Computed values

Task: estimate the HSE06 result for In_P near the Al$_{2}$O$_{3}$/InP(001) interface with In termination of the InP (4.7 Å into the InP from interface 2, the lower cation-terminated (001) face of InP against Al2O3, at a site bonded to 4 In) (remark: one site in one model; this method missed its lab check).
Answer: energy of the +2/0 transition level relative to the valence-band edge of InP 0.54 eV, thermodynamic transition level (+2/0), energy below the conduction band edge of InP 0.79 eV, thermodynamic transition level ε(+2/0) relative to the valence band maximum of amorphous Al$_{2}$O$_{3}$ 1.80 eV, trap depth below the conduction band of amorphous Al$_{2}$O$_{3}$, +2/0 transition 3.63 eV, energy of the 0/-1 transition level relative to the valence-band edge of InP 0.98 eV and thermodynamic transition level (0/-1), energy below the conduction band edge of InP 0.34 eV

Q: What does TASK give for interstitial H near the interface of HfO2 on In-terminated InP(001) (1.3 Å into the InP from interface 2, the lower cation-terminated (001) face of InP against HfO2, bonded to 1 O at charge +1, bonded to 1 Hf + 1 In at charge -1) (remark: one site in one model; one charge is only metastable; its depth differs with its charge; the same calculation in HSE06 missed its lab check)?
A: The energy of the +1/0 transition level relative to the valence-band edge of InP is 3.26 eV and the energy of the +1/-1 transition level relative to the valence-band edge of InP is 1.93 eV.

Task: estimate the HSE06 result for a missing arsenic atom near the interface of In$_{0.5}$Ga$_{0.5}$As coherently grown on InP(001) (6.6 Å into the In0.5Ga0.5As from interface 1, at a site bonded to 2 Ga + 2 In) (remark: one site in one model; one charge is only metastable; this method missed its lab check).
Answer: energy of the +2/+1 transition level relative to the valence-band edge of InP -0.08 eV, thermodynamic transition level (+2/+1), energy below the conduction band edge of InP 1.41 eV, energy of the +1/0 transition level relative to the valence-band edge of In$_{0.5}$Ga$_{0.5}$As 0.78 eV, thermodynamic transition level (+1/0), energy below the conduction band edge of In$_{0.5}$Ga$_{0.5}$As -0.27 eV, energy of the +1/0 transition level relative to the valence-band edge of InP 1.25 eV and thermodynamic transition level (+1/0), energy below the conduction band edge of InP 0.07 eV